compound, symmetry, case, functional, remark, result
Sc2HfB6, P6/mmm, -, mBEEF, -, mean density of states in a window of roughly ±0.4 eV centred on EF 0.232 states/eV per atom
Fe4CoGa2, R-3m, "Mn substituting for Fe (next to 3 Co, 7 Fe and 4 Ga), 1 in 16", DFT-PBEsol, doubtful, mean density of states in a window of roughly ±0.4 eV centred on EF 0.871 states/eV per atom; near-EF spin polarization 2.87 %; total spin moment ms of the cell 29.82 μ_B; max. atomic spin moment ms 2.273 μ_B
6R-tantalum disulphide, -, "substitutional Ca on the Ta site (site 2 of 2), 1/8 substitution", r2SCAN+rVV10, -, mean density of states in a window of roughly ±0.4 eV centred on EF 0.371 states/eV per atom
La2CoAl8, Cmmm, "substitutional Hg on the Al site (site 3 of 3), 1/24 substitution", DFT (r2SCAN), -, mean density of states in a window of roughly ±0.4 eV centred on EF 0.342 states/eV per atom